DFT results

TiPdSi2 in Pmn21, -4.5% biaxial strain in the (001) plane by TPSS → theoretical band-gap energy 0.00 eV
monoclinic ordered Sn0.5Ge0.5O2 in P2_1/c, under biaxial strain of +0.5% in the (001) plane by vdW-DF2 (remark: doubtful: the gap is so narrow that the bands may be crossed or inverted) → theoretical band-gap energy 0.08 eV
orthorhombic YSc2InN4 in Pmm2, under biaxial strain of -1% in the (001) plane by DFT-HSE06 → theoretical band-gap energy 1.76 eV
orthorhombic TiSiS2 in Pmm2, +1.5% uniaxial deformation along [100], cell otherwise fixed by DFT (LDA) → theoretical band-gap energy 0.00 eV
cubic hafnium monoboride in Fm-3m, lattice parameters set to HfC values by TPSS → theoretical band-gap energy 0.00 eV; vs expt.: unstrained HfB (cubic, Fm-3m): band gap = 0 eV (a metal, no gap)
AlB3N4 in Pmm2, at 3 GPa by HSE06@PBE → theoretical band-gap energy 4.16 eV
trigonal Mg3Cd3SeTe5 in P3m1, +1.5% shear deformation between [11-20] and [1-100] by SCAN → theoretical band-gap energy 1.48 eV
trigonal Pb2MgS2Se in P-3m1, under biaxial strain of +2% in the (0001) plane by PBE0 → theoretical band-gap energy 1.67 eV
2H-silver gallium oxide by DFT (LDA) → theoretical band-gap energy 0.69 eV; vs expt.: AgGaO2 (β, cristobalite type): band gap = 2.18 eV
tetragonal BST50 in P4/mmm by DFT-PBE → theoretical band-gap energy 1.78 eV; vs expt.: Ba0.5Sr0.5TiO3 (alloy, Pm-3m): optical gap = 3.2 eV (film, spin-coated at 8000 rpm on Si(100), annealed 850 C, reflectance Tauc plot)
trigonal WMoS3Se in P3m1, under biaxial strain of -1.5% in the (0001) plane by revTPSS → theoretical band-gap energy 0.76 eV
rhombohedral BaZrO2 in R3m by DFT-PBE (remark: doubtful: the gap is so narrow that the bands may be crossed or inverted) → theoretical band-gap energy 0.03 eV